Computed values

Within HSE06 hybrid DFT, the V$_\text{N}^{×}$ defect in GaAl$_{4}$NAs$_{4}$ in No. 8 (50 atoms per supercell) (remark: doubtful) is found to have a computed max. energy gap near E$_{F}$ of 0.455 eV. KRb3Ge2I8 in Amm2, orthorhombic was studied in HSE06 hybrid DFT (remark: doubtful: the cell and its end members may not have kept one structure), where its excess enthalpy over a mechanical mixture of I4/mmm Rb$_{2}$GeI$_{4}$ and I4/mmm K$_{2}$GeI$_{4}$ equals 0.517 meV atom⁻¹. Cr$_{2}$Pd$_{3}$Pt$_{5}$ in No. 6 was studied in r2SCAN meta-GGA (remark: not the ground state), where its density ρ equals 15.56 g/cm³, its mean NN distance equals 2.742 Å, its cell length a equals 6.170 Å, its unit-cell edge length b equals 3.921 Å, its lattice parameter c equals 6.170 Å and its β (conventional cell) equals 90.18 °. Zn substituting for Li in LiCdPSe4 in I-4 (1 in 5) was studied in GGA-PBEsol, where its computed max. energy gap near E$_{F}$ equals 1.547 eV and its computed HOMO-LUMO gap equals 0.000 eV. Within r²SCANh, the Al$_\text{Ga}$ defect (3-fold site) in MoGa$_{3}$ in No. 136 (site fraction 1/24) is found to have a computed max. energy gap near E$_{F}$ of 0.615 eV and a computed HOMO-LUMO gap of 0.615 eV. Within r2SCAN meta-GGA, Ti$_{2}$Pd$_{9}$Al in No. 123 is found to have a D(E) averaged from about 0.4 eV below to about 0.4 eV above E$_{F}$ of 0.441 states/eV per atom. The Ti$_\text{Pt}^{×}$ defect in TiIrPt$_{2}$ in No. 123 (32-atom supercell, elemental reference states) was studied in SevenNet-l3i5 (machine-learned potential), where its formation energy E$_{f}$ equals -0.4 eV. ZnN$_{6}$ in No. 1 was studied in r2SCAN meta-GGA, where its computed max. energy gap near E$_{F}$ equals 3.969 eV and its computed HOMO-LUMO gap equals 3.969 eV.